DFT results

With optB86b-vdW, we obtain for a neutral O vacancy defect in BaBiO6Pt (P312) (relative to the pure elements, supercell of 27 atoms) (remark: doubtful: it includes the strain energy of another functional's geometry) a formation energy of 1.39 eV.
Calculations on a neutral Y vacancy defect in AuO2Y (P6_3/mmc) (relative to the pure elements, supercell of 32 atoms) with r2SCAN yield a formation energy of 12.77 eV.
With rev-vdW-DF2, we obtain for neutral antisite Cu on the Ga sublattice in Cu3Ga4La (P4/mmm) (relative to the pure elements, supercell of 32 atoms) (remark: doubtful: it includes the strain energy of another functional's geometry) a formation energy of 0.56 eV.
With r2SCAN, we obtain for a neutral Se vacancy (site 3 of 3) in Ba2Se3 (Cmc21) (30-atom cell, Se-rich) a formation energy of 0.48 eV.
With r2SCAN, we obtain for neutral N in an interstitial position in CaO4Pt2 (P4_2/mmc) (relative to the pure elements, supercell of 28 atoms) a formation energy of 2.19 eV.
Calculations on neutral antisite Cd on the Zn sublattice (site 1 of 3) in Cd4HgSe8Zn3 (Cm) (relative to the pure elements, supercell of 32 atoms) with PBEsol yield a formation energy of 0.19 eV.
With PET-MAD-S 1.6 (machine-learned potential), we obtain for a neutral Sc vacancy in ScHf2Pt2 (P4/mbm) (30-atom cell, from the pure elements) a formation energy of 2.26 eV.
With SevenNet-l3i5 (machine-learned potential), we obtain for a neutral P vacancy defect in Ca5HP3 (P6_3/mcm) (relative to the pure elements, supercell of 36 atoms) a formation energy of 2.55 eV.
With PBEsol, we obtain for a neutral Te vacancy defect in a sheet of Cr2PdTe6 (relative to the pure elements, supercell of 36 atoms) a formation energy of 1.29 eV.
Calculations on a neutral O vacancy defect (3-fold site) in As2HfMnO8 (I-4m2) (relative to the pure elements, supercell of 36 atoms) with r2SCAN (remark: not the ground state) yield a formation energy of 2.43 eV.
With rev-vdW-DF2, we obtain for neutral antisite Cu on the Mg sublattice (next to 5 Cu and 3 Ir) in Cu2IrMg3 (P-3m1) (relative to the pure elements, supercell of 48 atoms) (remark: doubtful: it includes the strain energy of another functional's geometry) a formation energy of 0.75 eV.
Calculations on a neutral Au vacancy defect (8-fold site) in Au3PtSc4 (Pmmm) (relative to the pure elements, supercell of 32 atoms) with r2SCAN yield a formation energy of 1.81 eV.